Computed values

PBE0 run on trigonal InGaBP₃ (P3m1, trigonal), neutral gallium vacancy, periodic cell with 24 atoms (remark: doubtful) finished: net spin moment of the cell = 0.500 μB, largest spin moment on one atom = 0.067 μB
GGA-PBEsol run on Ga2AlP3 (Imm2), (100) surface, 5.8 Å film finished: surface energy = 1.0 J/m2
r²SCAN+rVV10 run on TiMoN2 (P-6m2), neutral Ti vacancy, 36-atom cell, from the pure elements (remark: doubtful: it includes the strain energy of another functional's geometry) finished: defect formation energy = 2.8 eV
rev-vdW-DF2 run on hexagonal InGa₂N₃ (P6₃/mcm, hexagonal) finished: density = 4.768 g/cm³, mean distance to the nearest neighbour = 1.887 Å, lattice constant a = 5.755 Å, lattice constant c = 7.193 Å, mean distance from Ga to its 3 nearest neighbours = 1.852 Å
GGA-PBEsol run on ScS, (001) film, ~8 Å thick, outermost Sc replaced by Y finished: work function = 2.5 eV
SevenNet-0 (machine-learned potential) run on Mg3P2 (P-3m1), (11-20) surface, 8.3 Å film finished: surface energy = 0.8 J/m2
GGA-PBEsol run on (101̄0)-oriented hexagonal SiC surface (P6₃/mmc, hexagonal), 9.9 Å slab finished: surface energy = 3.3 J/m2; vs measured: SiC (hexagonal, P63mc): mean surface energy 3 J/m²
rSCAN run on alpha-B, neutral boron self-interstitial, periodic cell with 48 atoms finished: calculated gap between filled and empty levels = 0.000 eV
PET-OMat-S (machine-learned potential) run on monoclinic AlGa₅As₆ (Cm, monoclinic) (remark: without LO-TO splitting) finished: top optical phonon = 339 cm-1
DFT-LDA run on cubic In₂Ge₂O₇, neutral indium vacancy, periodic cell with 44 atoms (remark: doubtful) finished: net spin moment of the cell = 0.345 μB, largest spin moment on one atom = 0.057 μB
r2SCAN meta-GGA run on Y2CH2 (P-3m1), (11-20) surface, 5.4 Å film (remark: doubtful: it includes the strain energy of another functional's geometry) finished: surface energy = 1.8 J/m2
r2SCAN meta-GGA run on CrMnAs₂, (010) film, ≈12-Å-thick layer, indices in the ordered crystal's lattice basis (remark: doubtful) finished: work function = 4.0 eV